Simulation summary

Ga2STe2 (Imm2), -0.75% biaxial strain in the (100) plane | DSH | calculated band gap E<sub>g</sub>: 2.54 eV
TaVGe (P-62m) | HSE06 | DOS within ~0.2 eV of E<sub>F</sub>: 0.145 states/eV per atom | spin polarization ratio near the Fermi energy: -11.84 % | largest local spin magnetic moment μ<sub>spin</sub>: 1.681 μ_B
Hf<sub>2</sub>GaC (R3m) | WC | average Fermi velocity: 5.852 10⁵ m/s
MnPt2Al (Cmmm) | EV93 (remark: not the ground state) | DOS within ~0.2 eV of E<sub>F</sub>: 0.330 states/eV per atom | average Fermi velocity: 5.648 10⁵ m/s | spin polarization ratio near the Fermi energy: 1.33 % | largest local spin magnetic moment μ<sub>spin</sub>: 3.776 μ_B